Simulation summary

[ωB97X-D3(BJ)] gas-phase product complex Mo(N(CH₃)₂)3(HCOO)·HN(CH₃)₂ from the protonolysis Mo(N(CH₃)₂)4 + HCOOH, S = 0: molybdenum–nitrogen distance for the bond that the reaction cleaves = 2.45 Å, Mayer bond index of the Mo-N bond that the reaction cleaves = 0.25, hydrogen–oxygen distance for the bond that the reaction cleaves = 2.66 Å, Mayer bond index of the H-O bond that the reaction cleaves = 0.00, molybdenum–oxygen distance for the bond that the reaction forms = 2.26 Å, Mayer bond index of the Mo-O bond that the reaction creates = 0.84